First-principles data

wurtzite AlN in P63mc, O on N's site next to S on N's site, charge +1, spin 1/2, about C1 symmetry by PBEsol on HSE06 geometries (remark: this charge is never the stable one) => total spin-up minus spin-down population of the Al atoms 0.60 electrons, total spin-up minus spin-down population of the N atoms 0.30 electrons, total spin-up minus spin-down population of the O atoms 0.09 electrons, total spin-up minus spin-down population of the S atoms 0.00 electrons
niobium monophosphide in No. 109, substrate-free layer, 1.75 nm thick, parallel to the (112) plane, 16 atomic layers thick, inequivalent surfaces, Nb termination on top by r²SCAN (remark: magnetic here, unlike the bulk, perhaps spuriously; functionals differ widely on its moments) => maximum magnetic moment per atomic site 0.66 Bohr magnetons, lowest signed atom-resolved magnetic moment (positive along the largest moment) -0.03 Bohr magnetons, net total of the atom-resolved magnetic moments (32-atom cell) 1.16 Bohr magnetons
indium mononitride in No. 186, WZ, (10-10)[-12-10] shear loading, other σij = 0 by RPBE (remark: the same calculation in r2SCAN missed its lab check) => τ_ideal (true shear stress, first peak) 8.95 GPa
TiCpCl3 adsorbed on Al-terminated Al3Ti(110) precovered with 7.1 CH3 per nm², cell cross-section 1.4 nm^2 by rev-vdW-DF2 (remark: an adsorbed state may be short-lived; the layer has a lower arrangement that the search missed; the layer is metastable) => longest intra-adsorbate Ti-C bond length 2.37 angstrom, adsorbate C–C bond length 1.42 angstrom, intramolecular Ti–Cl bond length of the adsorbed species 2.23 angstrom
polar orthorhombic HfO2 (space group Pca2_1) with 6.25% of the cations replaced by Al and 3.12% by W, stress-free, one Hf29Al2WO64 SQS, monodomain, 1 = long axis, 3 = polarization direction with fluorite as the nonpolar reference by r²SCAN (remark: not checked against measurements; uncertain, as one strain is very soft) => piezoelectric coefficient d33 -3.4 pm/V, piezoelectric coefficient d31 -14.9 pm/V, piezoelectric coefficient d32 -1.9 pm/V, piezoelectric coefficient d15 -11.9 pm/V, piezoelectric coefficient d24 6.4 pm/V
N on O's site with added H near the interface of amorphous HfO2 on amorphous InGa3Zn2O8, 2.3 Å into the amorphous InGa3Zn2O8 from interface 1 by TASK (remark: one site in one model; the passivant doesn't stay bonded at the defect; includes a wider rearrangement of the stack; its depth differs with its charge; the same calculation in HSE06 missed its lab check) => ε(+5/0) − E_VBM, a-InGa3Zn2O8 1.02 eV
Gd-doped tetragonal (P42/nmc) Hf0.5Zr0.5O2 with Gd on 12.5% of cation sites and compensating vacancies on 3.12% of O sites, εxx = εyy = 0% referred to the polar phase's (001) plane, this phase's own lowest-energy orientation, one SQS realization, Hf14Zr14Gd4O62 by r²SCAN+rVV10 (remark: this method missed its lab check; the tetragonal cell is distorted, and is tetragonal only on average) => film energy relative to the polar orthorhombic phase (Pca2_1) film -7.3 meV per formula unit
amorphous In-Ga-Zn oxide (In:Ga:Zn = 3:2:1), Zn atom (bonded to 4 O; 3.49 Å from the defect) at an O vacancy holding one H (charge -1; as H on metal; the missing O was bonded to 1 In, 1 Ga and 2 Zn; nearest metals Ga at 1.8 Å, Zn at 1.8 Å, In at 2.4 Å, Zn at 2.4 Å and Ga at 2.6 Å) by r²SCAN (remark: not checked against measurements; a learned potential made the glass; it may ionize in a larger cell; metals trap two of the electrons, and in HSE06 such forms are almost never as stable as charge +1; without the cell's charged background, about 0.2 eV higher per unit of positive charge; with the core hole its sign may differ) => initial-state Zn 1s binding energy relative to the average for zinc in the defect-free film 0.29 eV, defect-induced initial-state shift in the Zn 1s binding energy of the same atom 0.08 eV
one-layer-thick 2D MoS2, one impact of a neutral 25 eV Kr atom, 0° off-normal, 0 K slab, initial line of flight 1.44 and 1.89 Å from two S atoms of the top layer, depth z positive into the slab from the outermost host atom by r²SCAN molecular dynamics (remark: one trajectory, not a mean) => ΔPE at 95 fs 20.20 eV, ΔPE at 167.2 fs 14.62 eV, ΔPE at 186 fs 11.69 eV, ΔPE at 201.9 fs 8.69 eV, ΔPE at 231.7 fs 6.82 eV, ΔPE at 272.4 fs 7.30 eV
additional He atom in a-Ti35Al15N50, in the deepest energy well of each simulation box, averaged over boxes by r²SCAN (remark: a most stable site has a host atom moved to another place, and a lower one may have been missed; a learned potential made the glass) => d_min(He–host) 2.39 angstrom, CN of He 12.3
zincblende SiGe, point defect Ni(Si), an ordered alloy, charge -1, spin 1/2, about Cs symmetry, nucleus: Si with 4 Ge at 2.40 to 2.43 Å, 3.96 Å from the atom with the most spin, mean of 2 alike by DD-PBE0 on HSE06 geometries (remark: not the lowest state that a search found; not HSE06's ground state) => integrated spin magnetization in the atom's Voronoi volume 0.001 electrons
W(CH3O)F5 + CH3OH → W(CH3O)2F4 + HF (gas-phase protonolysis) by r²SCAN-D4//ωB97X-D3(BJ) (remark: the same calculation in ωB97M-V missed its lab check on activation energies) => activation enthalpy at 298 K relative to the separated reactants on the singlet surface 39.6 kJ/mol
*Al(CH2CHCH2)(CH3)2 → *Al(CH3)2 + *CH2CHCH2 on the Al-terminated (10-11) facet of Ni2Al3 by optB88-vdW//rev-vdW-DF2 (remark: the same calculation in rev-vdW-DF2 missed its lab check) => transition-state energy relative to the adsorbed reactant 0.12 eV, transition-state level on the energy profile, with the gas-phase reactant as zero -2.16 eV
diffusion of Ta along the (11-21)[1-100] symmetric tilt GB in hcp Ru by r²SCAN (remark: this method missed its lab check) => energy change on segregation from the lowest-energy site in bulk Ru (negative if energetically favourable) -0.34 eV
NbB2 in P6/mmm, Pd migration by the vacancy mechanism, on Nb's site, paired with a vacancy of Nb by optB86b-vdW on r²SCAN geometries (remark: the same calculation in r2SCAN missed its lab check; an upper bound) => activation energy for diffusion with a frozen-in vacancy concentration 4.79 eV
gaseous La(iPrCp)2, name: bis(isopropylcyclopentadienyl)lanthanum by G0W0@ωB97X-D3(BJ)//ωB97X-D3(BJ) (remark: not checked against measurements) => binding energy of the occupied level numbered 1 from the HOMO, degenerate sets counted once 4.4 eV, binding energy of the occupied level numbered 2 from the HOMO, degenerate sets counted once 7.7 eV, binding energy of the occupied level numbered 3 from the HOMO, degenerate sets counted once 8.0 eV, binding energy of the occupied level numbered 4 from the HOMO, degenerate sets counted once 8.4 eV, binding energy of the occupied level numbered 5 from the HOMO, degenerate sets counted once 11.5 eV, binding energy of the occupied level numbered 6 from the HOMO, degenerate sets counted once 11.5 eV
reaction Ir(hfac)(CO)2* + O* → Ir(CF3C(O)CC(CF3)O)(CO)2* + OH* on Ir(211) precovered with 5.5 O per nm², 1.82 nm² cell, hfac: hexafluoroacetylacetonate by rev-vdW-DF2 (remark: this method missed its lab check on clean surfaces' barriers; the layer rearranges into a higher form than its reference, and a lower one may exist; the search may have missed a lower arrangement of the layer; the clean surface's cell may differ in width) => transition-state destabilization relative to the clean surface, both energies referenced to the gas (positive = less stable) 2.23 eV
the reaction RhCl3* → RhCl2* + Cl* on Rh(111) precovered with 7.0 CH3 per nm², 1.01 nm² cell by rev-vdW-DF2 (remark: this method missed its lab check on clean surfaces' barriers; the saddle has no imaginary mode on a rigid slab) => transition-state energy relative to the adsorbed reactant 0.62 eV, transition-state level on the energy profile, with the gas-phase reactant as zero -3.00 eV
gaseous butanethiol (BuSH), C atom (bonded to 2 H and 2 C; the higher in binding energy of 2 such), isolated gas-phase molecule by CCSD(T) with a fixed core hole on r²SCAN+rVV10 geometries => C 1s core-level shift with respect to C bound to 4 H atoms in gaseous CH4 -0.18 eV
an O vacancy near the interface of monoclinic HfO2(001) on amorphous SiO2, 0.8 Å into the monoclinic HfO2 from interface 2, at a site bonded to 2 Hf by HISS (remark: one site in one model; a lower state of another sort isn't counted; the same calculation in HSE06 missed its lab check) => +2/+1 transition energy with respect to the valence-band top of monoclinic HfO2 4.23 eV
rutile tin(IV) oxide, point defect Se(O), neutral, Se relaxed off-center, defect concentration 1 × 10²⁰ cm⁻³, directionally averaged by PBEsol (partly with r²SCAN force constants) + T-matrix and Boltzmann transport (remark: the same calculation in r2SCAN missed its lab check) => κph at 300 K for a 20 nm phonon-boundary scattering length 8.64 W/m-K, κph at 300 K for a 100 nm phonon-boundary scattering length 14.2 W/m-K, κph at 300 K for a 1000 nm phonon-boundary scattering length 20.7 W/m-K
amorphous oxide with a metal composition of In:Ga:Zn = 1:4:1, O atom (bonded to 2 Ga and 1 Zn; 2.50 Å from the defect) at interstitial H (charge -1; as H on metal; nearest metals Ga at 1.6 Å, Zn at 1.8 Å, Ga at 2.8 Å, Ga at 2.9 Å and In at 3.1 Å) by r²SCAN (remark: such values missed their lab check; a learned potential made the glass; usually not the lowest form at this charge; includes a lasting rearrangement of the glass) => ¹⁷O quadrupole coupling constant (C_Q) 5.01 MHz, asymmetry ηQ of the quadrupole coupling tensor 0.42
reaction of aqueous OH⁻ and N(CH3)4⁺ with Si(SiH3)F2-H that breaks its Si-H bond (a cluster representing silicon), 3 additional explicit water molecules, 1 M preassociated etchant, associative pathway by ωB97M-V/C-PCM//B3LYP-D4 (remark: this method missed its lab check; the change with temperature is unreliable; another path, with a much lower barrier, may be taken instead) => log10 of the Eyring rate constant per bond (s⁻¹) at 80 °C and 1 M preassociated etchant 2.9
ordinary near-interface As–As bond in Al2O3/GaAs(001) (As-terminated substrate), 1.5 Å into the GaAs from interface 2, the lower As-terminated (001) face of GaAs against Al2O3, total charge 0, reaction: As-As + H2O → As-OH + H-As by r²SCAN (remark: one path at one site in one model; may include a change elsewhere in the stack; more than one step, with one saddle converged; not checked against measurements) => apparent reaction barrier measured from the isolated neutral site and gaseous H2O 1.31 eV